DFT results

Q: What does WC give for rhombohedral In1 S1 Sc2 (R-3m, rhombohedral) (-3% [1-100] uniaxial strain)?
A: The density of electronic states g(E) within roughly 0.2 eV on either side of the Fermi level is 0.521 states/eV per atom and the mean carrier speed at the Fermi energy is 3.911 10⁵ m/s.